DFT results

Crystal; Space group; Functional; Result
Ga4NAs2Sb; I-42m, no. 121; B1WC; calculated smallest direct gap 1.210 eV
V2CN; Amm2, no. 38; DFT (PBEsol); bulk modulus 288 GPa
ordered K1.5Li0.5O; Ibam, no. 72; HSE06 hybrid DFT; calculated smallest direct gap 3.157 eV
LuRhH6; R-3m, no. 166; DFT (PBEsol); "hole mass (harmonic mean over directions) 0.197 m_e; shear modulus (Hill average) 50.48 GPa; Young's modulus (Hill average) 127.5 GPa; elastic constant C11 179.9 GPa; elastic constant C12 49.59 GPa"
CdZnPbO4; Imma, no. 74; DFT (PBEsol); volume 13.4 Å³ per atom
ZrTeHBr; R3m, no. 160; DFT-LDA; formation energy -1.26 eV per atom
Mg4CuAl; I422, no. 97; r2SCAN meta-GGA; volume 19.3 Å³ per atom
PbBi2S4; R-3m, no. 166; rVV10; formation energy -0.55 eV per atom